Calculated properties

crystal	system	functional	remark	result
a-InGaZnO₄ model prepared by cooling at 270 K/ps	O atom (bonded to 1 In and 3 Zn; to 2 In and 2 Zn without the defect; 2.92 Å from the defect) at an O vacancy holding one H (charge -1; as H on metal; the missing O was bonded to 1 In, 1 Ga and 1 Zn; nearest metals Zn at 1.5 Å, Ga at 2.0 Å, In at 2.8 Å, In at 3.2 Å and Ga at 3.3 Å)	r2SCAN	such values missed their lab check; a learned potential made the glass; it may ionize in a larger cell; metals trap two of the electrons, and in HSE06 such forms are almost never as stable as charge +1	oxygen-17 quadrupolar coupling C_Q 3.04 MHz; EFG asymmetry parameter η 0.70
a-InGaO (In:Ga = 3:1)	O atom (bonded to 3 In and 1 Ga; 2.78 Å from the defect) at an O vacancy (charge +2; the missing O was bonded to 4 In; nearest metals In at 2.0 Å, In at 2.2 Å, In at 2.3 Å, In at 3.0 Å and Ga at 3.2 Å)	r2SCAN	such values missed their lab check; a learned potential made the glass	oxygen-17 quadrupolar coupling C_Q 4.35 MHz; EFG asymmetry parameter η 0.71
a-GaZnO (Ga:Zn = 1:1)	O atom (bonded to 2 Ga and 1 Zn; 3.62 Å from the defect) at an O vacancy holding one H (charge +1; as H on metal; the missing O was bonded to 2 Ga and 1 Zn; nearest metals Zn at 1.9 Å, Ga at 2.1 Å, Ga at 2.2 Å, Ga at 3.2 Å and Zn at 3.2 Å)	LAK on r2SCAN geometries	such values missed their lab check; a learned potential made the glass	oxygen-17 quadrupolar coupling C_Q 4.41 MHz
a-InGaZnO (In:Ga:Zn = 4:1:1)	O atom (bonded to 2 In and 2 Zn at 1.93 to 2.29 Å), melt-quench model no. 1, without defects	r2SCAN with semicore states	such values missed their lab check; a learned potential made the glass	oxygen-17 quadrupolar coupling C_Q -2.10 MHz
a-GaZnO (Ga:Zn = 5:1)	O atom (bonded to 2 Ga; 3.23 Å from the defect) at an O vacancy holding one H (charge +1; as H on metal; the missing O was bonded to 3 Ga; nearest metals Ga at 1.7 Å, Ga at 1.8 Å, Ga at 2.2 Å, Ga at 3.5 Å and Ga at 3.5 Å)	LAK on r2SCAN geometries	such values missed their lab check; a learned potential made the glass	oxygen-17 quadrupolar coupling C_Q -4.94 MHz
a-InGaZnO (In:Ga:Zn = 4:2:3)	O atom (bonded to 2 In and 1 Ga; 3.03 Å from the defect) at an O vacancy (charge +2; the missing O was bonded to 1 In, 1 Ga and 1 Zn; nearest metals Zn at 2.2 Å, In at 2.2 Å, Ga at 2.3 Å, Zn at 3.3 Å and In at 3.4 Å)	LAK on r2SCAN geometries	such values missed their lab check; a learned potential made the glass	oxygen-17 quadrupolar coupling C_Q 4.87 MHz
a-InGaZnO (In:Ga:Zn = 10:1:1)	O atom (bonded to 3 In and 1 Zn; to 2 In and 1 Zn without the defect; 3.29 Å from the defect) at an O vacancy holding one H (charge +1; as H on metal; the missing O was bonded to 3 In and 1 Zn; nearest metals In at 2.1 Å, In at 2.2 Å, Zn at 2.4 Å, In at 2.8 Å and In at 3.4 Å)	r2SCAN	such values missed their lab check; a learned potential made the glass	oxygen-17 quadrupolar coupling C_Q 3.13 MHz; EFG asymmetry parameter η 0.41
amorphous In-Ga-Zn oxide (In:Ga:Zn = 1:3:6)	O atom (bonded to 1 Ga and 3 Zn; 2.34 Å from the defect) at interstitial H (charge -1; as a hydroxyl; nearest metals Zn at 2.4 Å, Ga at 2.4 Å, Zn at 2.6 Å, Ga at 2.9 Å and Zn at 3.2 Å)	HSE06 on r2SCAN geometries	such values missed their lab check; a learned potential made the glass; it may ionize in a larger cell; metals trap two of the electrons, and in HSE06 such forms are almost never as stable as charge +1	oxygen-17 quadrupolar coupling C_Q -2.33 MHz
a-InGaZnO (In:Ga:Zn = 3:1:1)	O atom (bonded to 3 In and 1 Zn at 2.07 to 2.20 Å), melt-quench model no. 2, without defects	r2SCAN	such values missed their lab check; a learned potential made the glass	oxygen-17 quadrupolar coupling C_Q 2.45 MHz; EFG asymmetry parameter η 0.20
amorphous In-Ga-Zn oxide (In:Ga:Zn = 3:1:2)	O atom (bonded to 2 In and 2 Zn; 3.27 Å from the defect) at interstitial H (charge -1; as a hydroxyl; nearest metals Zn at 2.2 Å, In at 2.5 Å, In at 2.7 Å, Ga at 3.3 Å and Ga at 3.3 Å)	r2SCAN	such values missed their lab check; a learned potential made the glass; the structure isn't a minimum in HSE06; it may ionize in a larger cell; metals trap two of the electrons, and in HSE06 such forms are almost never as stable as charge +1; includes a lasting rearrangement of the glass	oxygen-17 quadrupolar coupling C_Q -3.24 MHz; EFG asymmetry parameter η 0.68
amorphous In-Ga-Zn oxide (In:Ga:Zn = 1:1:2)	O atom (bonded to 3 In at 2.03 to 2.13 Å), defect-free, quenched sample 1	HSE06 on r2SCAN geometries	such values missed their lab check; a learned potential made the glass	oxygen-17 quadrupolar coupling C_Q 6.08 MHz
amorphous Ga-Zn oxide (Ga:Zn = 2:1)	O atom (bonded to 2 Ga and 1 Zn; 3.31 Å from the defect) at an O vacancy holding one H (charge -1; as H on metal; the missing O was bonded to 2 Ga and 1 Zn; nearest metals Ga at 1.4 Å, Zn at 1.5 Å, Ga at 2.1 Å, Zn at 3.1 Å and Ga at 3.3 Å)	r2SCAN	such values missed their lab check; a learned potential made the glass; metals trap two of the electrons, and in HSE06 such forms are almost never as stable as charge +1	oxygen-17 quadrupolar coupling C_Q 4.29 MHz; EFG asymmetry parameter η 0.37
amorphous In-Ga-Zn oxide (In:Ga:Zn = 2:2:1)	O atom (bonded to 2 Ga and 1 Zn at 1.83 to 1.93 Å), defect-free, quenched sample 2	r2SCAN with semicore states	such values missed their lab check; a learned potential made the glass	oxygen-17 quadrupolar coupling C_Q 5.26 MHz
a-InGaZnO (In:Ga:Zn = 1:2:1)	O atom (bonded to 2 Ga and 2 Zn; to 2 Ga and 1 Zn without the defect; 2.99 Å from the defect) at an O vacancy (charge 0; the missing O was bonded to 3 Ga; nearest metals Ga at 1.6 Å, Ga at 1.8 Å, Ga at 2.4 Å, Zn at 2.7 Å and Ga at 3.5 Å)	HSE06 on r2SCAN geometries	such values missed their lab check; a learned potential made the glass	oxygen-17 quadrupolar coupling C_Q -4.18 MHz
amorphous Ga2O3	O atom (bonded to 3 Ga at 1.85 to 1.87 Å), defect-free, quenched sample 4	r2SCAN	such values missed their lab check; a learned potential made the glass	oxygen-17 quadrupolar coupling C_Q 6.16 MHz; EFG asymmetry parameter η 0.25
a-InGaO (In:Ga = 1:2)	O atom (bonded to 3 Ga; 3.99 Å from the defect) at interstitial H (charge -1; as a hydroxyl; nearest metals Ga at 2.4 Å, In at 2.5 Å, In at 2.8 Å, Ga at 2.9 Å and Ga at 3.0 Å)	HSE06 on r2SCAN geometries	such values missed their lab check; a learned potential made the glass; it may ionize in a larger cell; metals trap two of the electrons, and in HSE06 such forms are almost never as stable as charge +1	oxygen-17 quadrupolar coupling C_Q 3.89 MHz
a-GaZnO (Ga:Zn = 1:2)	O atom (bonded to 2 Ga and 1 Zn; 3.92 Å from the defect) at interstitial H (charge +1; as a hydroxyl; nearest metals Ga at 2.4 Å, Zn at 2.5 Å, Zn at 2.5 Å, Zn at 2.6 Å and Zn at 2.8 Å)	r2SCAN	such values missed their lab check; a learned potential made the glass; includes a lasting rearrangement of the glass	oxygen-17 quadrupolar coupling C_Q 5.43 MHz; EFG asymmetry parameter η 0.02
a-InGaO (In:Ga = 1:1)	O atom (bonded to 1 In and 2 Ga at 1.83 to 2.10 Å), melt-quench model no. 4, without defects	LAK on r2SCAN geometries	such values missed their lab check; a learned potential made the glass	oxygen-17 quadrupolar coupling C_Q 5.96 MHz
a-InGaZnO (In:Ga:Zn = 1:1:4)	O atom (bonded to 1 Ga and 3 Zn; 2.97 Å from the defect) at an O vacancy holding one H (charge -1; as H on metal; the missing O was bonded to 2 Ga and 1 Zn; nearest metals Ga at 1.8 Å, Zn at 1.9 Å, Ga at 2.7 Å, Ga at 3.1 Å and Ga at 3.4 Å)	LAK on r2SCAN geometries	such values missed their lab check; a learned potential made the glass; it may ionize in a larger cell; metals trap two of the electrons, and in HSE06 such forms are almost never as stable as charge +1	oxygen-17 quadrupolar coupling C_Q -2.50 MHz
amorphous In₂O₃	O atom (bonded to 4 In; 3.37 Å from the defect) at an O vacancy holding one H (charge +1; as H on metal; the missing O was bonded to 4 In; nearest metals In at 2.2 Å, In at 2.2 Å, In at 2.4 Å, In at 2.6 Å and In at 3.6 Å)	LAK on r2SCAN geometries	such values missed their lab check; a learned potential made the glass; includes a lasting rearrangement of the glass	oxygen-17 quadrupolar coupling C_Q -1.75 MHz
a-InZnO (In:Zn = 5:1)	O atom (bonded to 5 In; 3.91 Å from the defect) at an O vacancy (charge +2; the missing O was bonded to 3 In; nearest metals In at 2.0 Å, In at 2.3 Å, In at 2.7 Å, In at 3.2 Å and In at 3.3 Å)	LAK on r2SCAN geometries	such values missed their lab check; a learned potential made the glass	oxygen-17 quadrupolar coupling C_Q 2.60 MHz
a-InGaZnO (In:Ga:Zn = 2:1:3)	O atom (bonded to 2 In, 1 Ga and 1 Zn at 1.87 to 2.22 Å), melt-quench model no. 1, without defects	HSE06 on r2SCAN geometries	such values missed their lab check; a learned potential made the glass	oxygen-17 quadrupolar coupling C_Q -2.82 MHz